Relaxed structures from a DFT study of these cases:
- the reaction Sn* + F* + HBr(g) → SnBr* + HF(g) at a top Sn atom (originally bonded to 5 O and 1 F) on fluorinated rutile SnO2(110), with 9.3 F per nm²
- the reaction SnBr* + 3 F* → Sn vacancy + SnF3Br(g) at a top Sn atom (originally bonded to 5 O and 1 F) on fluorinated rutile SnO2(110), with 9.3 F per nm²
- the reaction Sn* + 4 F* → Sn vacancy + SnF4(g) at a top Sn atom (originally bonded to 5 O and 1 F) on fluorinated rutile SnO2(110), with 9.3 F per nm²
- the reaction Sn* + 4 F* + HBr(g) → Sn vacancy + SnF3Br(g) + HF(g) at a top Sn atom (originally bonded to 5 O and 1 F) on fluorinated rutile SnO2(110), with 9.3 F per nm²
- the reaction Sn* + F* + SiBr4(g) → SnBr* + SiFBr3(g) at a top Sn atom (originally bonded to 5 O and 1 F) on fluorinated rutile SnO2(110), with 9.3 F per nm²
- the reaction Sn* + 4 F* + SiBr4(g) → Sn vacancy + SnF3Br(g) + SiFBr3(g) at a top Sn atom (originally bonded to 5 O and 1 F) on fluorinated rutile SnO2(110), with 9.3 F per nm²
- a top Sn atom (originally bonded to 5 O and 1 F) carrying 1 Br (the surface has 1 F fewer) on fluorinated rutile SnO2(110), with 9.3 F per nm²

They can include metastable forms and reference structures, such as a clean host or a free molecule. Learned potentials proposed many of the starting structures, and made any amorphous part.

A slab (BrF23O84Sn48), relaxed in r2SCAN+rVV10 with the first 78 atoms held:
156
Lattice="11.7086 0 0 4.0184 10.9974 0 0 0 35" pbc="T T F"
F 2.622 1.834 6.001
F 5.241 3.667 6.001
F 7.865 5.499 6.001
F 10.487 7.33 6.001
F 13.108 9.16 6
F 4.019 10.996 6
F 7.162 0.92 6.77
F 9.783 2.751 6.77
F 12.404 4.586 6.769
F 3.317 6.419 6.77
F 5.939 8.251 6.77
F 8.559 10.085 6.769
Sn 11.705 0.003 7.896
Sn 2.618 1.837 7.897
Sn 5.239 3.67 7.898
Sn 7.86 5.502 7.898
Sn 10.481 7.336 7.897
Sn 13.102 9.168 7.897
O 9.626 0.187 8.003
O 4.697 1.655 8.011
O 12.247 2.02 8.004
O 7.318 3.487 8.01
O 3.159 3.853 8.006
O 9.939 5.321 8.011
O 5.781 5.686 8.006
O 12.56 7.154 8.012
O 8.402 7.519 8.005
O 3.473 8.987 8.01
O 11.023 9.352 8.005
O 6.094 10.82 8.011
Sn 5.851 0.004 8.1
Sn 8.472 1.837 8.101
Sn 11.093 3.67 8.098
Sn 13.714 5.503 8.1
Sn 4.627 7.336 8.1
Sn 7.248 9.169 8.099
O 7.161 0.921 9.353
O 9.782 2.755 9.352
O 12.402 4.587 9.352
O 3.316 6.42 9.352
O 5.937 8.254 9.352
O 8.558 10.087 9.352
O 11.704 0.006 9.982
O 2.617 1.838 9.983
O 5.239 3.671 9.983
O 7.86 5.503 9.983
O 10.481 7.336 9.983
O 13.102 9.17 9.983
Sn 1.308 0.92 11.277
Sn 3.929 2.753 11.277
Sn 6.55 4.586 11.278
Sn 9.171 6.419 11.278
Sn 11.792 8.252 11.277
Sn 14.413 10.085 11.277
O 9.217 0.772 11.363
Sn 7.162 0.921 11.416
O 5.106 1.071 11.364
O 11.839 2.604 11.364
Sn 9.783 2.753 11.415
O 7.727 2.903 11.363
O 2.751 4.437 11.364
Sn 12.404 4.586 11.414
O 10.348 4.736 11.364
O 5.373 6.27 11.362
Sn 3.317 6.42 11.415
O 12.969 6.569 11.362
O 7.994 8.103 11.363
Sn 5.938 8.252 11.415
O 3.882 8.402 11.363
O 10.614 9.936 11.362
Sn 8.559 10.085 11.415
O 6.503 10.235 11.362
O 11.706 0.004 12.594
O 2.618 1.837 12.595
O 5.239 3.671 12.595
O 7.86 5.504 12.595
O 10.482 7.336 12.595
O 13.102 9.169 12.594
O 7.162 0.921 13.461
O 9.777 2.75 13.455
O 12.405 4.588 13.451
O 3.317 6.42 13.453
O 5.937 8.252 13.452
O 8.564 10.089 13.455
Sn 11.705 0.005 14.63
Sn 2.618 1.837 14.63
Sn 5.239 3.67 14.632
Sn 7.86 5.503 14.631
Sn 10.481 7.337 14.631
Sn 13.103 9.169 14.631
O 9.649 0.153 14.688
O 4.674 1.689 14.689
O 12.271 1.987 14.682
O 7.294 3.521 14.689
O 3.183 3.82 14.684
O 9.916 5.354 14.682
O 5.804 5.653 14.684
O 12.537 7.187 14.684
O 8.425 7.485 14.682
O 3.45 9.02 14.684
O 11.047 9.318 14.689
O 6.071 10.852 14.682
Sn 5.856 0.008 14.786
Sn 8.467 1.834 14.786
Sn 11.093 3.67 14.764
Sn 13.715 5.503 14.77
Sn 4.627 7.336 14.771
Sn 7.249 9.17 14.764
O 7.162 0.921 16.096
O 9.787 2.757 16.062
O 12.403 4.586 16.062
O 3.316 6.42 16.065
O 5.938 8.253 16.062
O 8.555 10.083 16.062
O 11.707 0.005 16.692
O 2.616 1.837 16.692
O 5.238 3.672 16.694
O 7.861 5.505 16.693
O 10.481 7.335 16.692
O 13.104 9.167 16.694
Sn 1.307 0.921 17.945
Sn 3.926 2.754 17.941
Sn 6.55 4.589 17.943
Sn 9.171 6.42 17.944
Sn 11.792 8.25 17.942
Sn 14.415 10.085 17.941
O 9.25 0.743 18.036
O 5.074 1.1 18.036
O 11.866 2.573 18.035
O 7.711 2.944 18.036
O 2.775 4.405 18.04
O 10.328 4.773 18.035
O 5.395 6.238 18.041
O 12.947 6.602 18.04
O 8.014 8.067 18.035
O 3.858 8.435 18.04
O 10.631 9.896 18.036
O 6.476 10.267 18.035
Sn 9.788 2.758 18.14
Sn 12.405 4.588 18.147
Sn 3.317 6.42 18.15
Sn 5.937 8.252 18.147
Sn 8.553 10.082 18.14
Sn 7.162 0.921 18.216
F 11.706 0.005 19.275
F 2.618 1.837 19.276
F 5.24 3.67 19.273
F 7.86 5.504 19.276
F 10.481 7.336 19.276
F 13.102 9.17 19.273
F 9.819 2.78 20.04
F 12.406 4.588 20.045
F 3.317 6.42 20.048
F 5.936 8.252 20.046
F 8.523 10.06 20.04
Br 7.162 0.921 20.677
